Computed values

Task: estimate the r2SCAN+U result for monoclinic LuFe4Hf3O12 (space group P21/m).
Answer: largest atomic moment 3.91 μB, magnetisation 0.00 T and lead of parallel spins over the best other order -28 meV per magnetic atom

Task: estimate the DFT (r2SCAN) result for monoclinic Ti3CN (space group C2/m).
Answer: formation energy -1.32 eV/atom

Task: estimate the hybrid DFT (HSE06) result for hexagonal LiCdP (space group P63mc).
Answer: theoretical band gap 1.15 eV
When LiCdP (half-Heusler, F-43m) is measured, the band gap is 1.3 eV.

Q: What does r2SCAN+rVV10 give for triclinic SnTaO2F3 (space group P-1)?
A: The theoretical band gap is 3.67 eV.

Q: What does DFT (PBE) give for orthorhombic Cs3K2NaSb2 (space group Pmc21)?
A: The formation energy is -0.40 eV/atom.

Task: estimate the r2SCAN0 result for trigonal NaCaY2F9 (space group P-3).
Answer: theoretical band gap 11.57 eV

Task: estimate the r2SCAN+U with independent particles and HSE06's gap result for tetragonal KCoO2 (space group I-42d) (gap: HSE06, wavelength: 589, thickness: 500).
Answer: spread of the onset of absorption between polarisations 0.13 eV, absorption coefficient at 589 nm 0.00 per μm, limiting solar efficiency of a film 500 nm thick 6.8 %, electronic permittivity by independent particles 3.97 and Abbe number 8.0

Q: What does r2SCAN+U give for CrClF2 (space group I41/amd)?
A: The formation energy is -2.47 eV/atom.

Task: estimate the r2SCAN+rVV10 result for monoclinic Hg4CdO5 (space group C2).
Answer: bulk modulus 45 GPa

Q: What does DFT (r2SCAN) give for cubic K2Be2O3 (space group I213)?
A: The formation energy is -2.23 eV/atom.

Q: What does DFT (r2SCAN) give for orthorhombic MnICl (space group Pmm2)?
A: The magnetisation μ0M in r2SCAN is 0.00 T.

Task: estimate the r2SCAN+U result for orthorhombic NiFe2F6 (space group Cmmm).
Answer: theoretical band gap 2.57 eV